Computed values

Formula & Case & Functional & Remark & Result \\
\hline
Si(100)(2×1) with two Cl atoms per dimer (one on each Si) & etch step (*Si)2(*SiCl)SiCl + HCl(g) → (*Si)2SiCl2 + *SiHCl (HCl breaking the Si-Si dimer bond; biaxially strained by +2%), simulation cell of 1.23 nm² & transition-state theory on RPBE//r2SCAN+rVV10 & r2SCAN+rVV10 missed its lab check on barriers; a lower path may exist & log10 of the rate of crossing the barrier in s⁻¹ (from the gas at 1 Torr, per free site, 25 °C) -34.1; log10 of the rate of crossing the barrier in s⁻¹ (from the gas at 1 Torr, per free site, 250 °C) -18.3; log10 of the rate of crossing the barrier in s⁻¹ (from the gas at 1 Torr, per free site, 600 °C) -9.8 \\
α-cristobalite SiO2(101) with 4.9 single silanols per nm² & reaction O-AlCl2* + H2O → O-AlCl(OH)* + HCl (co-reactant's ligand exchange; following O-H* + AlCl3 → O-AlCl2* + HCl; the grafted Al is bonded to one O and one OH of the surface), 1.63 nm² cell & transition-state theory on rev-vdW-DF2//r2SCAN+rVV10 & r2SCAN+rVV10 missed its lab check on barriers; a higher saddle may lie on the way; the products lie above the transition state & log10 of the rate of crossing the barrier in s⁻¹ (from the gas at 1 Torr, per free site, 200 °C) -0.4; log10 of the rate of crossing the barrier in s⁻¹ (from the gas at 1 Torr, per free site, 300 °C) -0.1; log10 of the rate of crossing the barrier in s⁻¹ (from the gas at 1 Torr, per free site, 400 °C) 0.2; log10 of the rate constant of crossing the barrier in s⁻¹ (from the adsorbed state, 100 °C) -2.5; log10 of the rate constant of crossing the barrier in s⁻¹ (from the adsorbed state, 200 °C) 0.7; log10 of the rate constant of crossing the barrier in s⁻¹ (from the adsorbed state, 300 °C) 2.8 \\